Simulation summary

Sn2FeZrHf5 (Amm2) by vdW-DF3-opt1 -> density of states N(E) averaged over approximately EF ± 0.4 eV 0.919 states/eV per atom
RhY6Te2 (P31m) by TM -> density of states N(E) averaged over approximately EF ± 0.4 eV 1.025 states/eV per atom
Ti2C (Fd-3m), barium at the titanium position, 12.5% Ba doping by OFR2 -> density of states N(E) averaged over approximately EF ± 0.4 eV 0.687 states/eV per atom
Hf4SbAs2P (P-6m2), indium at the antimony position, substituted fraction x = 1/4 by optB88-vdW -> density of states N(E) averaged over approximately EF ± 0.4 eV 0.383 states/eV per atom